Simulation summary

When Tl2InPu3O12 (C2) is calculated with r²SCAN shifted to the HSE06 gap, the long-wavelength index of refraction is 2.25, the high-frequency dielectric constant ε<sub>∞</sub> is 5.08, the real refractive index (589 nm) is 2.72, the birefringence in the long-wavelength limit is 0.249, the optical birefringence at 589 nm is 0.973 and the lowest photon energy with direct absorption coefficient α<sub>dir</sub> ≥ 1 μm⁻¹ is 2.14 eV.
When Bi3AsO7 (C2221) is calculated with r²SCAN shifted to the HSE06 gap + SOC, the long-wavelength index of refraction is 2.49, the high-frequency dielectric constant ε<sub>∞</sub> is 6.20, the real refractive index (589 nm) is 2.65, the birefringence in the long-wavelength limit is 0.049, the optical birefringence at 589 nm is 0.052 and the Abbe number (ν<sub>d</sub>) is 11.
When Gd4 S12 Si3 (No. 161) is calculated with r²SCAN shifted to the HSE06 gap, the long-wavelength index of refraction is 2.48, the high-frequency dielectric constant ε<sub>∞</sub> is 6.13, the real refractive index (589 nm) is 2.60, the birefringence in the long-wavelength limit is 0.014, the optical birefringence at 589 nm is 0.014 and the Abbe number (ν<sub>d</sub>) is 15.
When Cs2 K2 Sb2 Zn1 (No. 166) is calculated with r²SCAN+rVV10 shifted to the HSE06 gap, the long-wavelength index of refraction is 2.35, the high-frequency dielectric constant ε<sub>∞</sub> is 5.52, the real refractive index (589 nm) is 3.03, the birefringence in the long-wavelength limit is 0.551, the optical birefringence at 589 nm is 1.199 and the lowest photon energy with direct absorption coefficient α<sub>dir</sub> ≥ 1 μm⁻¹ is 2.04 eV.
We ran r²SCAN+U shifted to the HSE06 gap on Ca2CrTaO6 (P21/c) and found that its long-wavelength index of refraction is 2.07, its high-frequency dielectric constant ε<sub>∞</sub> is 4.28, its real refractive index (589 nm) is 2.12, its birefringence in the long-wavelength limit is 0.008, its optical birefringence at 589 nm is 0.009 and its Abbe number (ν<sub>d</sub>) is 32.
When Ga2 Na1 O6 V1 (No. 15) is calculated with r²SCAN shifted to the HSE06 gap, the long-wavelength index of refraction is 1.85, the high-frequency dielectric constant ε<sub>∞</sub> is 3.42, the real refractive index (589 nm) is 1.89, the birefringence in the long-wavelength limit is 0.024, the optical birefringence at 589 nm is 0.027 and the Abbe number (ν<sub>d</sub>) is 27.
We ran r²SCAN+U+rVV10 shifted to the HSE06 gap on I4 Mn1 Sn1 (No. 12) and found that its long-wavelength index of refraction is 2.43, its high-frequency dielectric constant ε<sub>∞</sub> is 5.91, its real refractive index (589 nm) is 2.64, its birefringence in the long-wavelength limit is 0.154, its optical birefringence at 589 nm is 0.217 and its lowest photon energy with direct absorption coefficient α<sub>dir</sub> ≥ 1 μm⁻¹ is 2.87 eV.
We ran r²SCAN+U shifted to the HSE06 gap on Ag1 O10 V4 (No. 1) and found that its long-wavelength index of refraction is 2.44, its high-frequency dielectric constant ε<sub>∞</sub> is 5.93, its real refractive index (589 nm) is 2.96, its birefringence in the long-wavelength limit is 0.125, its optical birefringence at 589 nm is 1.779 and its lowest photon energy with direct absorption coefficient α<sub>dir</sub> ≥ 1 μm⁻¹ is 1.58 eV.
When Co1 Pa1 S4 U1 (No. 2) is calculated with r²SCAN shifted to the HSE06 gap, the long-wavelength index of refraction is 4.74, the high-frequency dielectric constant ε<sub>∞</sub> is 22.5, the real refractive index (589 nm) is 2.87, the birefringence in the long-wavelength limit is 1.656, the optical birefringence at 589 nm is 0.779 and the lowest photon energy with direct absorption coefficient α<sub>dir</sub> ≥ 1 μm⁻¹ is 0.40 eV.
When Na3 Se6 Sn2 Ta1 (No. 12) is calculated with r²SCAN+rVV10 shifted to the HSE06 gap, the long-wavelength index of refraction is 4.25, the high-frequency dielectric constant ε<sub>∞</sub> is 18.1, the real refractive index (589 nm) is 2.22, the birefringence in the long-wavelength limit is 2.130, the optical birefringence at 589 nm is 1.315 and the lowest photon energy with direct absorption coefficient α<sub>dir</sub> ≥ 1 μm⁻¹ is 0.72 eV.
We ran r²SCAN shifted to the HSE06 gap + SOC on BiOF (R-3m) and found that its long-wavelength index of refraction is 2.15, its high-frequency dielectric constant ε<sub>∞</sub> is 4.64, its real refractive index (589 nm) is 2.23, its birefringence in the long-wavelength limit is 0.058, its optical birefringence at 589 nm is 0.072 and its Abbe number (ν<sub>d</sub>) is 21. As measured, BiOF (zavaritskite, P4/nmm) has a refractive index of 2.213 (at 589 nm).
When Y<sub>3</sub>Fe<sub>4</sub>CmO<sub>12</sub> (No. 6) is calculated with r²SCAN+U shifted to the HSE06 gap, the long-wavelength index of refraction is 2.19, the high-frequency dielectric constant ε<sub>∞</sub> is 4.81, the real refractive index (589 nm) is 2.27, the birefringence in the long-wavelength limit is 0.042, the optical birefringence at 589 nm is 0.049 and the Abbe number (ν<sub>d</sub>) is 20.
We ran r²SCAN shifted to the HSE06 gap on F4 La2 S1 (No. 166) and found that its long-wavelength index of refraction is 1.93, its high-frequency dielectric constant ε<sub>∞</sub> is 3.72, its real refractive index (589 nm) is 1.97, its birefringence in the long-wavelength limit is 0.012, its optical birefringence at 589 nm is 0.014 and its Abbe number (ν<sub>d</sub>) is 30.
We ran r²SCAN+rVV10 shifted to the HSE06 gap on Ac1 I2 Li1 O1 (No. 129) and found that its long-wavelength index of refraction is 2.05, its high-frequency dielectric constant ε<sub>∞</sub> is 4.19, its real refractive index (589 nm) is 2.10, its birefringence in the long-wavelength limit is 0.030, its optical birefringence at 589 nm is 0.031 and its Abbe number (ν<sub>d</sub>) is 27.
We ran r²SCAN shifted to the HSE06 gap + SOC on Lu2 Pb1 Te4 (No. 10) and found that its long-wavelength index of refraction is 3.16, its high-frequency dielectric constant ε<sub>∞</sub> is 9.99, its real refractive index (589 nm) is 3.81, its birefringence in the long-wavelength limit is 0.109, its optical birefringence at 589 nm is 0.211 and its lowest photon energy with direct absorption coefficient α<sub>dir</sub> ≥ 1 μm⁻¹ is 1.54 eV.
We ran r²SCAN shifted to the HSE06 gap on Pt4 Sb4 Ti3 (No. 121) and found that its long-wavelength index of refraction is 3.93, its high-frequency dielectric constant ε<sub>∞</sub> is 15.4, its real refractive index (589 nm) is 5.48, its birefringence in the long-wavelength limit is 0.070, its optical birefringence at 589 nm is 0.093 and its lowest photon energy with direct absorption coefficient α<sub>dir</sub> ≥ 1 μm⁻¹ is 1.94 eV.
When Ca6 Nb1 O8 (No. 225) is calculated with r²SCAN shifted to the HSE06 gap, the long-wavelength index of refraction is 1.89, the high-frequency dielectric constant ε<sub>∞</sub> is 3.58, the real refractive index (589 nm) is 1.99, the lowest photon energy with direct absorption coefficient α<sub>dir</sub> ≥ 1 μm⁻¹ is 2.18 eV, the calculated excess of the optical onset over the energy gap is 0.88 eV and the lowest photon energy with direct absorption coefficient α<sub>dir</sub> ≥ 10 μm⁻¹ is 5.90 eV.
When Rb2BrCl (R-3m) is calculated with r²SCAN+rVV10 shifted to the HSE06 gap, the long-wavelength index of refraction is 1.58, the high-frequency dielectric constant ε<sub>∞</sub> is 2.48, the real refractive index (589 nm) is 1.60, the birefringence in the long-wavelength limit is 0.001, the optical birefringence at 589 nm is 0.001 and the Abbe number (ν<sub>d</sub>) is 43.
We ran r²SCAN+rVV10 shifted to the HSE06 gap on Al2 Na2 Sb3 (No. 14) and found that its long-wavelength index of refraction is 3.19, its high-frequency dielectric constant ε<sub>∞</sub> is 10.2, its real refractive index (589 nm) is 3.90, its birefringence in the long-wavelength limit is 0.307, its optical birefringence at 589 nm is 0.578 and its lowest photon energy with direct absorption coefficient α<sub>dir</sub> ≥ 1 μm⁻¹ is 1.43 eV.
We ran r²SCAN+rVV10 shifted to the HSE06 gap on Ag1 Bi1 Se2 (No. 166) and found that its long-wavelength index of refraction is 3.09, its high-frequency dielectric constant ε<sub>∞</sub> is 9.52, its real refractive index (589 nm) is 3.81, its birefringence in the long-wavelength limit is 0.005, its optical birefringence at 589 nm is 0.378 and its lowest photon energy with direct absorption coefficient α<sub>dir</sub> ≥ 1 μm⁻¹ is 2.19 eV.
We ran r²SCAN+U shifted to the HSE06 gap on CoAs2O4 (P42/m) and found that its long-wavelength index of refraction is 1.99, its high-frequency dielectric constant ε<sub>∞</sub> is 3.95, its real refractive index (589 nm) is 2.04, its birefringence in the long-wavelength limit is 0.096, its optical birefringence at 589 nm is 0.106 and its Abbe number (ν<sub>d</sub>) is 24.
When Al3 Ga1 O6 (No. 148) is calculated with r²SCAN shifted to the HSE06 gap, the long-wavelength index of refraction is 1.76, the high-frequency dielectric constant ε<sub>∞</sub> is 3.10, the real refractive index (589 nm) is 1.77, the birefringence in the long-wavelength limit is 0.014, the optical birefringence at 589 nm is 0.015 and the Abbe number (ν<sub>d</sub>) is 79.
We ran r²SCAN+U shifted to the HSE06 gap on VAsO2Br (P21/m) and found that its long-wavelength index of refraction is 2.09, its high-frequency dielectric constant ε<sub>∞</sub> is 4.36, its real refractive index (589 nm) is 2.14, its birefringence in the long-wavelength limit is 0.103, its optical birefringence at 589 nm is 0.109 and its Abbe number (ν<sub>d</sub>) is 27.
We ran r²SCAN shifted to the HSE06 gap on GdTiSbO6 (P312) and found that its long-wavelength index of refraction is 2.01, its high-frequency dielectric constant ε<sub>∞</sub> is 4.06, its real refractive index (589 nm) is 2.06, its birefringence in the long-wavelength limit is 0.086, its optical birefringence at 589 nm is 0.093 and its Abbe number (ν<sub>d</sub>) is 31.
We ran r²SCAN+U shifted to the HSE06 gap on Ca2 O6 Ta1 Ti1 (No. 11) and found that its long-wavelength index of refraction is 2.14, its high-frequency dielectric constant ε<sub>∞</sub> is 4.58, its real refractive index (589 nm) is 2.32, its birefringence in the long-wavelength limit is 0.099, its optical birefringence at 589 nm is 0.257 and its lowest photon energy with direct absorption coefficient α<sub>dir</sub> ≥ 1 μm⁻¹ is 2.18 eV.
We ran r²SCAN+rVV10 shifted to the HSE06 gap on I2 Te2 Th1 (No. 12) and found that its long-wavelength index of refraction is 2.58, its high-frequency dielectric constant ε<sub>∞</sub> is 6.68, its real refractive index (589 nm) is 3.12, its birefringence in the long-wavelength limit is 0.498, its optical birefringence at 589 nm is 1.203 and its lowest photon energy with direct absorption coefficient α<sub>dir</sub> ≥ 1 μm⁻¹ is 2.04 eV.
When La2 Te6 Tl3 U1 (No. 12) is calculated with r²SCAN+rVV10 shifted to the HSE06 gap, the long-wavelength index of refraction is 2.95, the high-frequency dielectric constant ε<sub>∞</sub> is 8.69, the real refractive index (589 nm) is 3.01, the birefringence in the long-wavelength limit is 0.107, the optical birefringence at 589 nm is 0.289 and the lowest photon energy with direct absorption coefficient α<sub>dir</sub> ≥ 1 μm⁻¹ is 1.38 eV.
When CaHAsO4·H2O (Pbcn) is calculated with r²SCAN+rVV10 shifted to the HSE06 gap, the long-wavelength index of refraction is 1.63, the high-frequency dielectric constant ε<sub>∞</sub> is 2.67, the real refractive index (589 nm) is 1.65, the birefringence in the long-wavelength limit is 0.035, the optical birefringence at 589 nm is 0.036 and the Abbe number (ν<sub>d</sub>) is 62. Experimentally, it has a refractive index of 1.602 (haidingerite, at 589 nm, single value).
We ran r²SCAN+U shifted to the HSE06 gap on Tl3Co2PaO6 (C2/m) and found that its long-wavelength index of refraction is 2.83, its high-frequency dielectric constant ε<sub>∞</sub> is 8.01, its real refractive index (589 nm) is 3.39, its birefringence in the long-wavelength limit is 0.294, its optical birefringence at 589 nm is 0.627 and its lowest photon energy with direct absorption coefficient α<sub>dir</sub> ≥ 1 μm⁻¹ is 1.69 eV.
We ran r²SCAN shifted to the HSE06 gap on F8 Hg2 Sn1 (No. 12) and found that its long-wavelength index of refraction is 1.63, its high-frequency dielectric constant ε<sub>∞</sub> is 2.65, its real refractive index (589 nm) is 1.65, its birefringence in the long-wavelength limit is 0.063, its optical birefringence at 589 nm is 0.069 and its Abbe number (ν<sub>d</sub>) is 37.
When Cs3 La2 Se6 Tb1 (No. 12) is calculated with r²SCAN+rVV10 shifted to the HSE06 gap, the long-wavelength index of refraction is 2.25, the high-frequency dielectric constant ε<sub>∞</sub> is 5.06, the real refractive index (589 nm) is 2.39, the birefringence in the long-wavelength limit is 0.083, the optical birefringence at 589 nm is 0.114 and the Abbe number (ν<sub>d</sub>) is 11.
When Te2 W1 (No. 187) is calculated with r²SCAN shifted to the HSE06 gap + SOC, the long-wavelength index of refraction is 3.72, the high-frequency dielectric constant ε<sub>∞</sub> is 13.8, the real refractive index (589 nm) is 4.14, the birefringence in the long-wavelength limit is 0.837, the optical birefringence at 589 nm is 0.769 and the lowest photon energy with direct absorption coefficient α<sub>dir</sub> ≥ 1 μm⁻¹ is 1.14 eV.